First-principles data

r²SCAN (our DFT code, on a learned potential's structure, mesh ang: 45) predicts that a Σ27(115) iridium grain boundary (second variant) with hydrogen replacing the host atom at the small-volume site has a grain boundary segregation energy per defect of -0.65 eV and a grain boundary excess energy of 1.30 J/m^2.

BEEF-vdW (VASP, hop ceiling: 0.03) gives O/Rh(111) (30 L O₂ at 200 K) a differential O adsorption energy at the final coverage of -1.22 eV and a mean adsorption energy of oxygen of -1.67 eV.

r²SCAN (our DFT code, on a learned potential's structure, mesh ang: 24) predicts that a Σ3(112) grain boundary in W with H in hole 1 and Si for its roomy atom, in a 3-fold cell has a grain boundary segregation energy per defect of -0.3 eV and a grain boundary excess energy of 0.63 J/m^2.

PET-MAD (a learned potential) predicts that a Σ = 13 (320) CSL boundary in copper (second configuration) containing an impurity atom of oxygen in interstice 1 has a grain boundary segregation energy per defect of -0.96 eV, a grain boundary excess energy of 0.52 J/m^2 and a grain-boundary free volume of 0.346 angstrom.

HSE06+SOC predicts that P substituting for Si in plane 3 (site 3, 4 Si neighbors) at the a-Co₀.₅₀Si₀.₅₀/Si interface, sample 2 has an impurity segregation energy from the bulk of -0.81 eV and a change in n-type Schottky barrier height of -0.750 eV.

HSE06 (CP2K, on relaxed structures, arrangements: 3, force limit: 0.02) predicts that the Si diffusion step along Si⁰–Si²⁺–O in thick SiO₂/Si(001) interface model A (entry 18, d(Si–Si) = 2.41 Å, ∠Si–O–Si = 135°) at strain ε = -3.0% has a final-state energy relative to the initial state of the hop of 0.250 eV.

a tunnelling model on HSE06+SOC predicts that the As dopant occupying Si site 2 in plane 1 of an amorphous Mo₀.₃₃Si₀.₆₇ contact to Si (2 Mo and 3 Si nearest neighbors, sample 1) has a decimal logarithm of the specific contact resistivity in ohm cm² of -8.88.

kinetic Monte Carlo on the mean of r²SCAN and BEEF-vdW predicts that oxygen on a monolayer of Pt on Ru(0001), after 100 L of O2 at 300 K has an O_ads coverage of 0.00 ML.

r2SCAN gives the Ga dopant occupying Si site 2 in plane 2 of an amorphous Ti₀.₅₀Si₀.₅₀ contact to Si (1 Ti and 4 Si nearest neighbors, sample 7) a dopant-induced volume change of -1.24 Å3, a remaining energy difference once the dopant is removed of 0.0011 eV and an absolute residual volume change after dopant removal of 0.18 Å3.

r2SCAN predicts that arsenic substituted for silicon at site 2 (next to 2 Ge and 2 Si) in atomic plane 3 of wide sample 10 of an amorphous Ti₀.₅₀(Si,Ge)0.50 contact on Si₀.₅Ge₀.₅ has a dopant-induced volume change of 3.11 Å3, a remaining energy difference once the dopant is removed of 0.00035 eV and an absolute residual volume change after dopant removal of 0.091 Å3.

r²SCAN (CP2K, on a learned potential's structure, transmission mesh ang: 130) gives the second configuration of the Cu Σ27(115) GB with interstitial S at site 3 an area-specific resistance (ASR) of 0.656 fΩ m².

HSE06+SOC predicts that the P-for-Ge substitution on the amorphous side of the Ti₀.₅₀(Si,Ge)0.50/Si₀.₅Ge₀.₅ junction (sample 4, site 6, local environment: 7 Ti, 1 Ge, 1 Si) has an impurity segregation energy from the bulk of -1.40 eV and a change in n-type Schottky barrier height of 0.07 eV.

PET-MAD (a learned potential, repeats: 2x2x1) gives the Cs hop NH (O site) → Si⁴⁺ → O in a-SiO₂ (model A, around site 116, Si-O-Si = 154° and 141°) a final-state energy relative to the initial state of the hop of 1.25 eV.

HSE06 predicts that a single antimony atom migrating by the Si⁰–Si²⁺–O route at the thick model C Si(001)–SiO₂ interface (no. 30, with Si–Si = 2.33 Å and Si–O–Si = 141°) has a formation energy with respect to the atom in crystalline silicon of 3.44 eV, a final-state energy relative to the initial state of the hop of -0.07 eV and a diffusion barrier of 1.48 eV.

HSE06+SOC predicts that S for Si in plane 2 (site 1, with 4 Si as neighbours) at a contact of amorphous Ti0.50Si0.50 on Si, sample 14 has an impurity segregation energy from the bulk of -2.22 eV and a change in n-type Schottky barrier height of -0.01 eV.

r²SCAN (VASP, relaxed) gives In substituting for Si in plane 5 (site 3, 4 Si neighbors) at the a-Ti₀.₅₀Si₀.₅₀/Si interface, sample 8 an impurity segregation energy from the bulk of -0.16 eV, a change in n-type Schottky barrier height of 0.913 eV and a dopant-induced volume change of 6.56 Å3.